Simulation summary

Formula; Symmetry; Case; Functional; Result
monoclinic Be2MgCl6; P21/c, #14; -; r²SCAN+rVV10; ΔHf -1.8 eV/atom
cubic AlV3C; Pm-3m, #221; wavelength: 450, thickness: 10; DFT-PBEsol; "chroma √(a*² + b*²) 7; solar absorptance αs (flat surface) 45 %; visible light transmission (VLT) at 10 nm film thickness 17 %; width of the photon-energy range with indefinite permittivity 0.00 eV; 450 nm reflectivity contrast between light polarizations 0 points"
TiSnSb; Fmmm; -; DFT-r2SCAN; calculated energy gap 0.0 eV
hexagonal Ir3ScB2; P6/mmm, #191; -; DFT-r2SCAN; mean atomic volume 13 Å3/atom
trigonal ZrCuTe2; P-3m1, #164; -; DFT-r2SCAN; mean atomic volume 23 Å3/atom
monoclinic Ga9Rh2; Pc, #7; -; DFT-r2SCAN; "calculated density 7.72 g/cc; formation energy with respect to competing phases 5 meV/atom; cohesive energy per atom 3.65 eV/atom; DOS at EF 0.22 per eV per atom"
trigonal SbTeCl; P3m1, #156; -; r²SCAN+rVV10; "calculated density 5.06 g/cc; formation energy with respect to competing phases 4 meV/atom; cohesive energy per atom 2.76 eV/atom"
trigonal MoNb4Hf; P-3m1, #164; -; DFT-r2SCAN; mean atomic volume 18 Å3/atom